{"compound": "HfZr4C4", "space_group": "I4/m", "system": "neutral Zr vacancy, 36-atom cell, from the pure elements", "method": "DFT-PBEsol", "formation energy [eV]": 7.31}
{"compound": "YTi2Ru3", "space_group": "P4/mmm", "method": "MACE-MPA-0 (machine-learned potential)", "bulk modulus [GPa]": 164}
{"compound": "Zr4CuC2N", "space_group": "R-3m", "system": "C_N[0], calculated in a cell of 32 atoms", "method": "r2SCAN+SOC", "density of states within about 0.4 eV of the Fermi level [states/eV per atom]": 0.434}
{"compound": "HfNH", "space_group": "F-43m", "method": "DFT-HSE06", "calculated band gap [eV]": 3.02}
{"compound": "Au2Ag7Ga2(110) slab", "space_group": "C2/m", "system": "t_film = 4.6 Å", "method": "DFT-PBEsol", "work function [eV]": 4.48}
{"compound": "CmAs(001) slab", "space_group": "Fm-3m", "system": "t_film = 5.8 Å", "method": "DFT-HSE06", "remark": "doubtful: it includes the strain energy of another functional's geometry", "surface energy [J/m2]": 0.64}
{"compound": "Zr2Cu2P3", "space_group": "P-1", "system": "V_Cu[0] (6-fold site), 28-atom supercell, referenced to the pure elements", "method": "r2SCAN+SOC", "remark": "doubtful: it includes the strain energy of another functional's geometry", "formation energy [eV]": 0.30}
{"compound": "ReCl2Br2", "space_group": "Immm", "system": "Se_Cl, 1/12 substitution", "method": "DFT (LDA)", "net spin moment of the cell [μB]": 1.003, "largest spin moment on one atom [μB]": 0.810}
{"compound": "Rh2PtIn", "space_group": "I4/mmm", "method": "PET-OMAD-S (machine-learned potential)", "elastic constant C44 [GPa]": 117.1, "Poisson's ratio (Hill average)": 0.340, "longitudinal speed of sound in a polycrystal [km/s]": 4.924, "transverse speed of sound in a polycrystal [km/s]": 2.427, "elastic Debye temperature [K]": 327.8}
{"compound": "NbRhAu", "space_group": "I4mm", "method": "DFT-PBEsol", "formation energy [eV/atom]": -0.33}
{"compound": "ZrRhAs", "space_group": "F-43m", "system": "Rh_i[0], calculated in a cell of 24 atoms", "method": "TASK", "net spin moment of the cell [μB]": 1, "largest spin moment on one atom [μB]": 0.513}
{"compound": "Ba3Pb5O8", "space_group": "I4mm", "method": "r2SCAN+D3(BJ)", "remark": "doubtful: the cell and its end members may not have kept one structure", "energy of mixing from PbO and BaO in the P4/nmm structure [meV/atom]": -5.262}
{"compound": "InAl4P5(100) slab", "space_group": "I-4", "system": "t_film = 13.1 Å", "method": "r2SCAN+D3(BJ)-ATM", "electron affinity [eV]": 4.30}
{"compound": "ScInAl2N4", "space_group": "P3m1", "system": "V_Al[0] (site 1 of 4), 48-atom supercell, referenced to the pure elements", "method": "DFT-HSE06", "remark": "doubtful: it includes the strain energy of another functional's geometry", "formation energy [eV]": 9.12}
{"compound": "Hf2V3Fe(10-10) slab", "space_group": "P63/mmc", "system": "t_film = 13.3 Å", "method": "DFT-PBEsol", "work function [eV]": 3.76}
{"compound": "Ga2AlBAs4(11-20) slab", "space_group": "R3m", "system": "t_film = 3.9 Å", "method": "DFT-r2SCAN", "surface energy [J/m2]": 0.49}
{"compound": "NaMnSi2O6 pyroxene(110) slab", "system": "t_film = 12.6 Å", "method": "r2SCAN+rVV10", "surface energy [J/m2]": 1.00}
{"compound": "CsRbScAgF6", "space_group": "R3", "method": "DFT-HSE06", "calculated band gap [eV]": 5.46}
{"compound": "Ru2AlP(100) slab", "space_group": "Cmcm", "system": "t_film = 6.1 Å", "method": "r2SCAN+rVV10", "remark": "doubtful", "density of states within about 0.2 eV of the Fermi level [states/eV per atom]": 0.601}
{"compound": "RuCo2Ni2RhAl6", "space_group": "Pmm2", "method": "TM", "remark": "doubtful: it includes the strain energy of another functional's geometry", "energy of mixing from RuCo2Ni3Al6 and RuCo2Rh3Al6 in the Pmm2 structure [meV/atom]": 4.801}
{"compound": "hexagonal Mn3Ge", "system": "Zn_Ge, 1/6 substitution", "method": "DFT-HSE06", "density of states within about 0.4 eV of the Fermi level [states/eV per atom]": 0.475, "spin polarisation near the Fermi level [%]": -52.53, "net spin moment of the cell [μB]": 76.04, "largest spin moment on one atom [μB]": 4.323}
{"compound": "scheelite SrWO4", "space_group": "I41/a", "method": "DFT-r2SCAN", "shear modulus (Hill average) [GPa]": 35.56, "Young's modulus (Hill average) [GPa]": 91.96, "elastic constant C11 [GPa]": 126.4, "elastic constant C12 [GPa]": 63.55, "elastic constant C13 [GPa]": 45.45, "elastic constant C33 [GPa]": 110.0}
{"compound": "Zr2AuAl2", "space_group": "C2/m", "method": "DFT-r2SCAN", "formation energy [eV/atom]": -0.62}
{"compound": "FePtNi2(100) slab", "space_group": "I4/mmm", "system": "t_film = 3.6 Å", "method": "DFT-PBEsol", "calculated band gap [eV]": 0.00}